{"compound": "Cd5MgS3Se3", "space_group": "P3m1", "method": "PBE", "electron effective mass [m_0]": 0.11}
{"compound": "Ca2Br3Cl", "space_group": "Pm", "system": "uniaxial strain ∥ [001]: +1.2%", "method": "r²SCAN", "electron effective mass [m_0]": 0.78}
{"compound": "TiZrO4", "space_group": "R-3m", "method": "LAK", "electron effective mass [m_0]": 1.13}
{"compound": "TiHf2GeO8", "space_group": "P2", "system": "uniaxial strain ∥ [001]: +0.75%", "method": "r²SCAN", "remark": "doubtful", "electron effective mass [m_0]": 1.28}
{"compound": "AlIn3P4", "space_group": "P-43m", "system": "+2% uniaxial strain along [110], other dimensions held", "method": "PBEsol", "electron effective mass [m_0]": 0.09}
{"compound": "lead zirconium oxide (PbZrO3)", "space_group": "P4mm", "system": "+1.2% biaxial strain parallel to (100)", "method": "PBE", "electron effective mass [m_0]": 0.33}
{"compound": "Zn3Mg2S4Se", "space_group": "R3m", "system": "+1.5% biaxial strain parallel to (0001)", "method": "PBE", "electron effective mass [m_0]": 0.18}
{"compound": "tantalum niobium oxide (TaNbO5)", "space_group": "Pm", "system": "uniaxial strain ∥ [100]: -2.25%", "method": "PBE", "remark": "doubtful", "electron effective mass [m_0]": 0.52}